DFT results

At the PET-OMAD-S (machine-learned potential) level, Ge5SSe3Te (R3m) shows a bulk modulus of 43 GPa. At the DFT-PBEsol level, ZnZr3 (P-6m2) shows a bulk modulus of 90 GPa. At the DFT-PBEsol level, MgYPtGe2 (I-4m2) shows a bulk modulus of 107 GPa. According to PET-OMat-S (machine-learned potential), KNa3SiCN4 (Cm) has a bulk modulus of 32 GPa. At the DFT-PBEsol level, HfPt2O6 (P-31m) shows a bulk modulus of 225 GPa. According to DFT-PBEsol, Sc2InAlGaN5 (Cm) has a bulk modulus of 203 GPa. At the MACE-MPA-0 (machine-learned potential) level, RbScMgBr6 (P312) shows a bulk modulus of 11 GPa. At the MACE-MPA-0 (machine-learned potential) level, Sr2InBiO6 (C2/m) shows a bulk modulus of 116 GPa. At the DFT-PBEsol level, BaLaPd2As2 (P-3m1) shows a bulk modulus of 82 GPa. According to DFT (r2SCAN), Zr2V2SnGe (Imma) has a bulk modulus of 140 GPa. At the DFT-PBEsol level, ZrRh2Ni (P4/mmm) shows a bulk modulus of 221 GPa. At the HSE12s level, RhCu5 (Cmmm) shows a bulk modulus of 138 GPa. According to SevenNet-0 (machine-learned potential), Ca2AuO2Br (R-3m) has a bulk modulus of 58 GPa. At the PET-OMAD-S (machine-learned potential) level, CdGePAs (R3m) shows a bulk modulus of 59 GPa. According to DFT-PBEsol, RhPtAl2 (Cmmm) has a bulk modulus of 207 GPa. At the PET-OMat-S (machine-learned potential) level, VWCN (P3m1) shows a bulk modulus of 338 GPa. At the vdW-DF2 level, Co2AlGe2 (P-3m1) shows a bulk modulus of 102 GPa. According to SevenNet-l3i5 (machine-learned potential), LiRuBi2O6 (R3) (remark: not the ground state) has a bulk modulus of 49 GPa. At the hybrid DFT (HSE06) level, Y2Ni2Te (P-6m2) shows a bulk modulus of 80 GPa. According to DFT-PBEsol, MgIn2GeN4 (Pm) has a bulk modulus of 137 GPa. According to PET-OMAD-S (machine-learned potential), CsLiS (P-6m2) has a bulk modulus of 25 GPa. According to hybrid DFT (HSE06), InAu2Sb (Pm) (remark: doubtful: it relaxed to a cell whose proportions differ from the given one's by over 8%) has a bulk modulus of 80 GPa. According to PET-OMat-S (machine-learned potential), Mg2NiPd (Fm-3m) has a bulk modulus of 93 GPa. According to DFT-PBEsol, ZnLaPt2Al2 (P-3m1) has a bulk modulus of 113 GPa. At the PET-MAD-S 1.6 (machine-learned potential) level, Ag5InF8 (C2/m) shows a bulk modulus of 51 GPa. At the PET-MAD-S 1.6 (machine-learned potential) level, AgIn2GaF6 (P-3m1) shows a bulk modulus of 8 GPa. According to PET-OMat-S (machine-learned potential), HgSn3S2Te2 (Cm) has a bulk modulus of 28 GPa. According to PET-OMat-S (machine-learned potential), Ta3Ti3Ge2Si (P-62m) has a bulk modulus of 168 GPa. According to DFT-PBEsol, TiCoCuAl (Pmmm) has a bulk modulus of 169 GPa. At the DFT-PBEsol level, KCu4S3 (P4/mmm) shows a bulk modulus of 54 GPa. At the SevenNet-l3i5 (machine-learned potential) level, Ba4MgSe5 (R-3m) shows a bulk modulus of 37 GPa. According to PET-MAD-S 1.6 (machine-learned potential), Ga5B3P8 (R3m) has a bulk modulus of 103 GPa.